First-principles data

[r²SCAN] CoAl4 (#139), gallium replacing aluminum (12-fold site), 1 of 36 replaced: substitution energy E_sub = 0.1 eV
[LDA] Sn3Se4 (110) (#12), 11.5 Å thick layer: theoretical electronic band gap = 0.0 eV
[EAM (force field)] FePd8CuNi (#8): modulus of rigidity (Hill average) = 51.66 GPa, Young's modulus E in the Hill approximation = 141.8 GPa, highest Γ-point phonon frequency of the simulation cell = 215.4 cm-1, formation energy referenced to the C2/m phases of FePd8Cu2 and FePd8Ni2 = 0.592 meV per atom, Hill-averaged Poisson ratio = 0.373, longitudinal wave speed cL in a polycrystal = 4.783 km/s
[HSE06] BaPdP (#187), neutral vacant phosphorus site, 24 atoms/cell (remark: doubtful): electronic density of states near the Fermi level (within about 0.4 eV) = 0.268 states/eV per atom
[HSEsol] Cs2CaF4 (I4/mmm), (001) surface, 7.4 Å film: conduction band minimum below the vacuum level = 0.5 eV
[r²SCAN] MgTiZn2 (110) (#225), 4.5 Å thick layer: electronic density of states near the Fermi level (within about 0.2 eV) = 0.935 states/eV per atom
[vdW-DF2] indium sulphide (#167), yttrium replacing indium, 1 of 12 replaced (remark: doubtful: it includes the strain energy of another functional's geometry): substitution energy E_sub = -4.3 eV
[optB86b-vdW] VCu2 (P6/mmm): electronic density of states near the Fermi level (within about 0.2 eV) = 0.420 states/eV per atom, ⟨vF⟩ = 3.539 10⁵ m/s
[PBEsol] SrCaS4 (P4/nbm): V/N = 22 Å^3/atom
[BEEF-vdW] YbRu2Si2 (I4/mmm), (100) surface, 6.2 Å film (remark: doubtful): electronic density of states near the Fermi level (within about 0.2 eV) = 0.555 states/eV per atom
[SCAN+rVV10] MoO3 (P1), neutral Mo vacancy (site 3 of 4), 32-atom cell: net spin magnetic moment per cell = 4 Bohr magnetons, highest spin moment of any atom = 1.212 Bohr magnetons
[r²SCAN+rVV10] ScPtGa (#187), neutral vacant gallium site, 36 atoms/cell (remark: doubtful: the cells may differ in a second way, such as a distortion that only some of them made, so their differences needn't come from the stated change): electronic density of states near the Fermi level (within about 0.4 eV) = 0.541 states/eV per atom
[PET-OMAD-S (machine-learned potential)] Ba3ScPb2O9 (#164), antimony replacing lead, 1 of 4 replaced: substitution energy E_sub = -4.3 eV
[HSE06] Sr3BiS4 (100) (#139), 15.0 Å thick layer: electronic density of states near the Fermi level (within about 0.2 eV) = 0.085 states/eV per atom
[HSE06] Ga3BN2P2 (11-20) (#156), 5.0 Å thick layer: conduction band minimum below the vacuum level = 4.0 eV
[r²SCAN+D3(BJ)] Sr2B2S5 (P1), P substituting for S (site 5 of 5), 1 in 20: net spin magnetic moment per cell = 1 Bohr magnetons, highest spin moment of any atom = 0.256 Bohr magnetons
[PBEsol] lithium niobate-type magnesium metatitanate, erbium replacing magnesium, 1 of 8 replaced: theoretical max. energy gap near EF = 0.977 eV, theoretical ε(lowest unoccupied) − ε(highest occupied) = 0.038 eV [measured: undoped MgTiO3 (geikielite, R-3): band gap = 3.7 eV]
[r²SCAN+rVV10] Ta2WSe2Te4 (P3m1), Br substituting for Se (site 1 of 2), 1 in 8: cell length a = 3.554 angstrom, unit cell dimension c = 21.24 angstrom, average nearest-neighbor distance at the 3-coordinate dopant site = 2.672 angstrom, relative change in mean atomic volume = 0.402 %
[HISS] Ga3AlPSb3, (11-20) slab, thickness: approx. 8 Å, indexing: ordered cell (remark: doubtful: this k-mesh is coarse for a metal): conduction band minimum below the vacuum level = 3.8 eV
[PBEsol] SnGe2 (110) (#74), hydrogen-terminated film, 4.0 Å thick: conduction band minimum below the vacuum level = 2.8 eV
[PBEsol+DMFT] CaCo4P2 (#136), neutral vacant cobalt site, 28 atoms/cell (remark: doubtful: the result may owe much to the strain of another method's geometry): maximum dynamically screened moment of a d shell in the paramagnetic state = 0.470 Bohr magnetons, max. d-shell μ_inst = 1.483 Bohr magnetons
[MS1] Cd4Zn4S7Se (#156), indium replacing zinc (site 3 of 4), 1 of 12 replaced (remark: doubtful: it includes the strain energy of another functional's geometry): substitution energy E_sub = 1.3 eV
[r²SCAN] SnGeSi (#164): electronic density of states near the Fermi level (within about 0.4 eV) = 0.204 states/eV per atom
[r²SCAN+rVV10] Ti2CdC MAX phase: electronic density of states near the Fermi level (within about 0.4 eV) = 0.597 states/eV per atom
[PBEsol] SrMgZn2F8 (010) (#65), 7.0 Å thick layer: conduction band minimum below the vacuum level = 3.3 eV
[PBEsol] Au3CuIn2Sn6 (#164) (remark: without LO-TO splitting): top zone-centre optical mode = 156 cm-1
[r²SCAN+SOC] SrMgCu2 (P63/mmc), neutral C interstitial, 32-atom cell, from the pure elements: E_f = 1.6 eV
[LDA] C14 TiCr2 (10-10) (#194), 4.2 Å thick layer: workfunction = 3.8 eV
[HSE06+BSE] scandium tantalate (#10), two-dimensional (2D) nanosheet, 1L nanosheet: EB of the lowest-lying direct exciton = 1.794 eV, lowest bright exciton energy = 3.745 eV
[r²SCAN] La2Sc2In2O (#139), neutral vacant oxygen site, 35 atoms/cell: avg. 1NN radial relaxation around the defect (+ outward, − inward) = 0.106 angstrom, greatest distance moved by any host atom = 0.119 angstrom
[HSE06] TlCdInBr6 (11-20) (#149), 10.5 Å thick layer: surface energy γ = 0.1 J/m2
[MS-PBEl] trimolybdenum phosphide (#121), selenium replacing phosphorus, dopant: Se, 25%: electronic density of states near the Fermi level (within about 0.4 eV) = 0.706 states/eV per atom